Simulation summary

Sc2NbVN4 (P-6m2, hexagonal) by r2SCAN+rVV10 -> ρ 5.89 g/cm^3, energy relative to competing phases 47 meV/atom, cohesive energy (E_coh) 6.77 eV/atom
Nb2Sn4Sb (P4/mbm, tetragonal) by r²SCAN -> ρ 8.14 g/cm^3, energy relative to competing phases 367 meV/atom, cohesive energy (E_coh) 3.85 eV/atom, DOS at the Fermi level 0.78 per eV per atom
Mg2TiNiH6 (P4/mmm) by r2SCAN+rVV10 -> ρ 3.35 g/cm^3, energy relative to competing phases 101 meV/atom, cohesive energy (E_coh) 3.03 eV/atom, DOS at the Fermi level 0.16 per eV per atom
AlB (P63/mmc, hexagonal) by r²SCAN -> ρ 2.98 g/cm^3, energy relative to competing phases 61 meV/atom, cohesive energy (E_coh) 4.88 eV/atom, DOS at the Fermi level 0.19 per eV per atom
BaCuAg (P-6m2) by r²SCAN -> ρ 6.26 g/cm^3, energy relative to competing phases 54 meV/atom, cohesive energy (E_coh) 3.06 eV/atom, DOS at the Fermi level 0.38 per eV per atom
AgScSeS (F-43m, cubic) by r²SCAN -> ρ 5.31 g/cm^3, energy relative to competing phases 60 meV/atom, cohesive energy (E_coh) 4.41 eV/atom
CaZn (Pm-3m, cubic) by LDA -> ρ 3.94 g/cm^3, DOS at the Fermi level 0.63 per eV per atom [observed: CaZn (CrB type, Cmcm): density = 3.23 g/cm³ (X-ray density, X-ray diffraction)]
CoMoN2 (R3m) by r²SCAN -> ρ 7.96 g/cm^3, energy relative to competing phases 45 meV/atom, cohesive energy (E_coh) 5.29 eV/atom
Li2Ge2O5 (Pmn21) by r²SCAN -> ρ 4.26 g/cm^3, cohesive energy (E_coh) 4.78 eV/atom
InPoBr (Pmmn, orthorhombic) by r²SCAN -> ρ 6.37 g/cm^3, energy relative to competing phases 140 meV/atom, cohesive energy (E_coh) 2.48 eV/atom, DOS at the Fermi level 0.08 per eV per atom
RbPbI3 (Pnma, orthorhombic) by r2SCAN+rVV10 -> ρ 5.28 g/cm^3, energy relative to competing phases -15 meV/atom, cohesive energy (E_coh) 2.81 eV/atom
NaAcSb2S (P4/nmm, tetragonal) by r2SCAN+rVV10 -> ρ 6.49 g/cm^3, cohesive energy (E_coh) 3.99 eV/atom, DOS at the Fermi level 0.244 per eV per atom
Nb12AlGe2Sb (Fm-3, cubic) by r²SCAN -> ρ 8.35 g/cm^3, cohesive energy (E_coh) 6.00 eV/atom, DOS at the Fermi level 1.422 per eV per atom
Ra2GeO4 (Pnma, orthorhombic) by r²SCAN -> ρ 7.71 g/cm^3, energy relative to competing phases -74 meV/atom, cohesive energy (E_coh) 5.22 eV/atom
PtCu3Ga8 (P4/mmm, tetragonal) by LDA -> ρ 8.74 g/cm^3, DOS at the Fermi level 0.28 per eV per atom
NaCuTe (P-6m2, hexagonal) by r2SCAN+rVV10 -> ρ 4.89 g/cm^3, energy relative to competing phases 57 meV/atom, cohesive energy (E_coh) 3.13 eV/atom
PtBeSi (F-43m, cubic) by r²SCAN -> ρ 8.99 g/cm^3, energy relative to competing phases 51 meV/atom, DOS at the Fermi level 0.36 per eV per atom
SnBr2 (Pnma) by r2SCAN+rVV10 -> ρ 4.37 g/cm^3, cohesive energy (E_coh) 2.91 eV/atom [observed: density = 4.92 g/cm³, cohesive energy = 2.71 eV per atom (heats of formation)]
MnSn2F6 (Fmm2, orthorhombic) by r2SCAN+rVV10 -> ρ 5.18 g/cm^3, energy relative to competing phases 55 meV/atom, cohesive energy (E_coh) 4.29 eV/atom
CaAl2H2 (P6/mmm, hexagonal) by r²SCAN -> ρ 2.28 g/cm^3
Pb6Sn(CO3)7 (R3, rhombohedral) by r²SCAN -> ρ 6.42 g/cm^3, energy relative to competing phases 42 meV/atom, cohesive energy (E_coh) 5.26 eV/atom
KOCN (R3m, rhombohedral) by r²SCAN -> ρ 1.70 g/cm^3, cohesive energy (E_coh) 5.10 eV/atom
PbDy2Si2S8 (C2/c, monoclinic) by r²SCAN -> ρ 4.74 g/cm^3, energy relative to competing phases 9 meV/atom [observed: PbDy2Si2S8 (R-3c): density = 4.777 g/cm³ (powder, calculated from X-ray cell)]
CaHgOBr2 (P21/c, monoclinic) by r²SCAN -> ρ 5.58 g/cm^3, energy relative to competing phases 34 meV/atom, cohesive energy (E_coh) 3.23 eV/atom
Mg2Ga2Al (Fdd2, orthorhombic) by r²SCAN -> ρ 3.76 g/cm^3, cohesive energy (E_coh) 2.61 eV/atom, DOS at the Fermi level 0.273 per eV per atom
CaAlSi (P63/mmc) by r²SCAN -> ρ 2.35 g/cm^3, energy relative to competing phases 18 meV/atom, cohesive energy (E_coh) 3.87 eV/atom, DOS at the Fermi level 0.34 per eV per atom
SrRhHgH (P-6m2, hexagonal) by GGA-PBEsol -> ρ 9.07 g/cm^3, DOS at the Fermi level 0.32 per eV per atom
MoTc2PH2 (P-6m2, hexagonal) by r²SCAN -> ρ 8.94 g/cm^3, energy relative to competing phases 22 meV/atom, cohesive energy (E_coh) 4.63 eV/atom, DOS at the Fermi level 0.39 per eV per atom
Ni4PdInP (P4/mmm, tetragonal) by r²SCAN -> ρ 9.00 g/cm^3, energy relative to competing phases 31 meV/atom, cohesive energy (E_coh) 4.46 eV/atom, DOS at the Fermi level 0.20 per eV per atom
AsP (Pnma) by vdW-DF-cx -> ρ 4.35 g/cm^3, energy relative to competing phases 56 meV/atom, DOS at the Fermi level 0.04 per eV per atom
Cd(OH)2 (P21) by rev-vdW-DF2 -> ρ 5.06 g/cm^3, energy relative to competing phases 16 meV/atom [observed: Cd(OH)2 (hexagonal, P-3m1): density = 4.79 g/cm³]
LiSc3O4 (I4/mmm) by r²SCAN -> ρ 4.13 g/cm^3, energy relative to competing phases 32 meV/atom, cohesive energy (E_coh) 6.33 eV/atom, DOS at the Fermi level 0.28 per eV per atom